First-principles data

Formula, Space group, Functional, Remark, Result
PbBi2O6, P-31m, PBEsol+U, -, CBM effective mass 0.39 m₀
Be2CdSe3, Cc, PBEsol0, -, calculated minimum direct energy gap 3.910 eV
GeCl3, R-3, r2SCAN+D3(BJ), -, absorption edge at α = 10 μm⁻¹ 4.037 eV; optical reflectivity at a wavelength of 589 nm 8.975 %; 589 nm refractive index 1.855; extinction coefficient at 589 nm 0.000; 193 nm refractive index 2.236; extinction coefficient at 193 nm 0.457
MnPt5Ga4, P4/mmm, MACE-MPA-0 (machine-learned potential), without LO-TO splitting, highest optical phonon frequency at Γ 224 1/cm